Simulation summary

cubic TiSiO4 (F-43m), vanadium atom occupying a Si lattice site, 1 in 4 | DFT-r2SCAN | lattice constant a 7.989 Å | mean distance from the doped site to its 4 nearest neighbours 1.756 Å | change in volume per atom 3.533 %
tetragonal Ni2YbGe2 (I4/mmm), neutral interstitial B atom, 25-atom cell, from the pure elements | DFT-PBEsol | defect formation energy 1.4 eV
Ni10Ag2ZnSb3 (Pmm2), far pair | DFT-r2SCAN | density of states within about 0.4 eV of the Fermi level 0.702 states/eV per atom | interaction energy of the pair (negative for attraction) -0.640 eV
MoCuAl10 (P-1), neutral Al vacancy (next to 10 Al, 1 Cu and 1 Mo), 36-atom cell, from the pure elements | PET-MAD-S 1.6 (machine-learned potential) | defect formation energy 0.7 eV
monoclinic CoI3 (C2/m), two-dimensional structure, 2 layers | r2SCAN+rVV10 (remark: doubtful) | mean electron mass 4.95 m_e
triclinic Ge10Si5C (P1), neutral Si vacancy (site 1 of 5), 32-atom cell, from the pure elements | PET-OMat-S (machine-learned potential) | defect formation energy 2.3 eV
trigonal Sc2GeSb2Te7 (P-3m1), neutral interstitial O atom, 36-atom cell, from the pure elements | r2SCAN+rVV10 | defect formation energy -2.9 eV
chalcopyrite CuBS2, Al atom occupying a B lattice site, 1 in 10 | DFT-HSE06 (remark: doubtful: it includes the strain energy of another functional's geometry) | substitution energy -1.6 eV
VW (Fd-3m), (110) surface, 8.7 Å film | DFT-HSE06 | work function 5.0 eV
orthorhombic NiZr3(110) (Cmcm), 12.3 Å film | HSEsol | computed band gap 0.0 eV
tetragonal TiHfSi(001) (P4/nmm), 14.5 Å film | HSEsol+SOC | work function 3.4 eV
In5Ga2P6As (P1), neutral Ga vacancy (next to 2 As and 2 P), 28-atom cell, from the pure elements | DFT-PBEsol | defect formation energy 3.6 eV
orthorhombic AlZn2NO2 (Cmc21) | N12-SX | computed band gap 3.5 eV
Al4Rh5Zr, (101)-oriented film, about 9 Å thick (on the ordered crystal's own axes), with Ga for the outermost Al | HSEsol | density of states within about 0.2 eV of the Fermi level 0.312 states/eV per atom
tetragonal Tl2MgSiTe4 (I-42m), neutral Te vacancy, 32-atom cell | DFT-r2SCAN | computed widest gap near the Fermi level 0.731 eV | computed gap between filled and empty levels 0.731 eV
orthorhombic Cd4SSe3 (Pmm2), Cl atom occupying a S lattice site, 1 in 4 | DFT-HSE06 | computed widest gap near the Fermi level 1.422 eV | computed gap between filled and empty levels 0.000 eV